Computed values

Pd₃Au₂Ga₂ [C2/m], -1% [001] uniaxial strain by DFT-r2SCAN (remark: doubtful: the cells may differ in a second way, such as a distortion that only some of them made, so their differences needn't come from the stated change) -> density of states within about 0.2 eV of the Fermi level 0.331 states/eV per atom, energy relative to the unstrained cell -4.136 meV/atom, uniaxial stress, positive in tension 0.234 GPa
CoPt₂Cu₃ [Pmmm], (001)-plane biaxial strain: +0.5% by DFT-HSE06 -> density of states within about 0.2 eV of the Fermi level 0.271 states/eV per atom, spin polarisation near the Fermi level -13.54 %, largest spin moment on one atom 2.403 μB
MnFe2B4 [Immm] by SCAN+rVV10 -> density of states within about 0.2 eV of the Fermi level 0.537 states/eV per atom, spin polarisation near the Fermi level -49.17 %, largest spin moment on one atom 2.131 μB
MoCo₅ [Cmmm] by BEEF-vdW -> density of states within about 0.2 eV of the Fermi level 1.204 states/eV per atom, spin polarisation near the Fermi level -44.96 %, largest spin moment on one atom 1.401 μB
AlCo₃ [Pm-3m], spin-parallel state by vdW-DF2 -> density of states within about 0.2 eV of the Fermi level 1.532 states/eV per atom, mean Fermi velocity 1.627 10⁵ m/s, spin polarisation near the Fermi level -79.53 %, largest spin moment on one atom 1.308 μB
SrCuMnGe₂ [I-4m2], +1% [001] uniaxial strain by HSEsol -> density of states within about 0.2 eV of the Fermi level 0.212 states/eV per atom, spin polarisation near the Fermi level 31.29 %, largest spin moment on one atom 4.184 μB
ScAuIn [P-62m] by optPBE-vdW -> density of states within about 0.2 eV of the Fermi level 0.365 states/eV per atom
SrCu₂Ga₂ [P4/nmm] by PBEsol+U -> density of states within about 0.2 eV of the Fermi level 0.487 states/eV per atom